Sr4N2Br [R-3m, rhombohedral] by r²SCAN+rVV10 -> magnitude of the Br quadrupole coupling constant 54.7 MHz, highest Br NQR frequency 27.3 MHz
Li2PbGeS4 [I-42m] by r2SCAN -> magnitude of the S quadrupole coupling constant 22.0 MHz, highest S NQR frequency 11.5 MHz
KNaTiO3 [C2/c, monoclinic] by r2SCAN -> magnitude of the Na quadrupole coupling constant 1.54 MHz, highest Na NQR frequency 0.856 MHz, principal EFG component Vzz at the Ti site 1.72 ×10²¹ V/m², Ti-site field-gradient asymmetry parameter 0.05, magnitude of the Ti quadrupole coupling constant 10.3 MHz, highest Ti NQR frequency 2.20 MHz
Ca2ZrPt4Ge3 [P-4m2] by r2SCAN -> magnitude of the Zr quadrupole coupling constant 14.0 MHz, highest Zr NQR frequency 4.21 MHz
Ba2LaBiO6 [C2/m, monoclinic] by r2SCAN -> magnitude of the La quadrupole coupling constant 19.4 MHz, highest La NQR frequency 4.02 MHz, principal EFG component Vzz at the Bi site -1.61 ×10²¹ V/m², Bi-site field-gradient asymmetry parameter 0.51, magnitude of the Bi quadrupole coupling constant 16.4 MHz, highest Bi NQR frequency 2.68 MHz
BiZnIn2O6 [R3] by r2SCAN -> magnitude of the Zn quadrupole coupling constant 7.38 MHz, highest Zn NQR frequency 2.21 MHz
CaSbS2F [P4/nmm, tetragonal] by r²SCAN+rVV10 -> magnitude of the Sb quadrupole coupling constant 289 MHz, highest Sb NQR frequency 86.6 MHz, principal EFG component Vzz at the F site 0.62 ×10²¹ V/m², F-site field-gradient asymmetry parameter 0.00
SrCu3Zn [Imma, orthorhombic] by r2SCAN -> magnitude of the Zn quadrupole coupling constant 21.9 MHz, highest Zn NQR frequency 6.55 MHz
KCaScBr6 [P-31c] by r²SCAN+rVV10 -> magnitude of the Ca quadrupole coupling constant 0.496 MHz, highest Ca NQR frequency 0.106 MHz, principal EFG component Vzz at the Sc site -0.30 ×10²¹ V/m², Sc-site field-gradient asymmetry parameter 0.00, magnitude of the Sc quadrupole coupling constant 1.62 MHz, highest Sc NQR frequency 0.347 MHz
CsCuHgF6 [Imma, orthorhombic] by r2SCAN -> magnitude of the Cu quadrupole coupling constant 30.8 MHz, highest Cu NQR frequency 15.4 MHz
Ba2ThPoO6 [R-3, rhombohedral] by r2SCAN -> magnitude of the Th quadrupole coupling constant 1301 MHz, highest Th NQR frequency 390 MHz, principal EFG component Vzz at the Po site -0.65 ×10²¹ V/m², Po-site field-gradient asymmetry parameter 0.00, principal EFG component Vzz at the O site 2.92 ×10²¹ V/m², O-site field-gradient asymmetry parameter 0.71
C11H14ClNO2 [P2_1, monoclinic] by r²SCAN+rVV10 -> magnitude of the Cl quadrupole coupling constant 68.5 MHz, highest Cl NQR frequency 34.3 MHz